Task: estimate the r2SCAN+rVV10 result for a chlorine atom occupying a bromine lattice site (5-fold site) in Li2MnBr4 [Cmmm] (1 in 16).
Answer: net spin magnetic moment per cell 20 μB and maximum atom-resolved spin moment 4.598 μB

Q: What does rVV10 give for a neutral Mn-on-Sr antisite in SrB2MnO6 [R-3] (40-atom cell)?
A: The net spin magnetic moment per cell is 17 μB and the maximum atom-resolved spin moment is 4.532 μB.

Task: estimate the HSE06+D3(BJ) result for a germanium atom occupying a nitrogen lattice site in CuH6N2Br [C2/c] (1 in 12) (remark: doubtful).
Answer: net spin magnetic moment per cell 0.000 μB and maximum atom-resolved spin moment 0.000 μB

Q: What does r²SCAN give for a vanadium atom occupying a nickel lattice site in 2H-barium nickelate (1 in 6)?
A: The net spin magnetic moment per cell is 1 μB and the maximum atom-resolved spin moment is 0.362 μB.

Task: estimate the LDA result for a germanium atom occupying a gallium lattice site (site 6 of 8) in ordered GaTe0.125Se0.625S0.25 [P1] (1 in 16) (remark: doubtful: the moment doesn't fit the electron count, so bands are partly filled on this k-mesh).
Answer: net spin magnetic moment per cell 0.552 μB and maximum atom-resolved spin moment 0.105 μB

Task: estimate the AM05 result for Zr substituting for Sr in SrSiO3 [Pm-3m] (1 in 8) (remark: doubtful: the moment doesn't fit the electron count, so bands are partly filled on this k-mesh).
Answer: net spin magnetic moment per cell 1.474 μB and maximum atom-resolved spin moment 0.982 μB

Task: estimate the r²SCAN result for neutral interstitial niobium in Li7NbO6 [R3] (28-atom cell).
Answer: net spin magnetic moment per cell 1 μB and maximum atom-resolved spin moment 0.951 μB

Q: What does r²SCAN give for W substituting for Nb in Rb2NbSeCl5 [I4mm] (1 in 4)?
A: The net spin magnetic moment per cell is 0.999 μB and the maximum atom-resolved spin moment is 0.870 μB.

Task: estimate the TASK result for a neutral zinc monovacancy (site 3 of 3) in KNaZn3O4 [Cm] (27-atom cell).
Answer: net spin magnetic moment per cell 2 μB and maximum atom-resolved spin moment 0.632 μB

Task: estimate the PBEsol+U result for an iron atom occupying a zinc lattice site (4-fold site) in ordered inverse spinel zinc orthotitanate (1 in 8).
Answer: net spin magnetic moment per cell 4 μB and maximum atom-resolved spin moment 3.707 μB

Task: estimate the AM05 result for a titanium atom occupying a lutetium lattice site in lutetium aluminum garnet [Ia-3d] (1 in 12).
Answer: net spin magnetic moment per cell 1 μB and maximum atom-resolved spin moment 0.885 μB

Q: What does r2SCAN+rVV10 give for a chromium atom occupying a nickel lattice site in La2NiPtO6 [C2/m] (1 in 4) (remark: not the ground state; doubtful: the moment doesn't fit the electron count, so bands are partly filled on this k-mesh)?
A: The net spin magnetic moment per cell is 9.114 μB and the maximum atom-resolved spin moment is 2.651 μB.